When TaON in P213 is calculated with DFT (r2SCAN), the formation energy is -1.83 eV atom⁻¹.
When MgRhSb in F-43m is calculated with DFT (r2SCAN), the formation energy is -0.57 eV atom⁻¹.
We ran DFT (r2SCAN) on TiAs2 in Pnnm and found that its formation energy is -0.69 eV atom⁻¹.
When CaSiAs2 in No. 122 is calculated with DFT (r2SCAN), the formation energy is -0.70 eV atom⁻¹.
We ran r2SCAN+rVV10 on RbCoO2 in No. 166 and found that its formation energy is -1.34 eV atom⁻¹.
When YZrTi2Si2 in No. 129 is calculated with DFT (r2SCAN), the formation energy is -0.77 eV atom⁻¹.
We ran r2SCAN+rVV10 on Ca2BiI in No. 194 and found that its formation energy is -1.35 eV atom⁻¹.
When LiTcO2F4 in No. 113 is calculated with r2SCAN+rVV10, the formation energy is -2.27 eV atom⁻¹.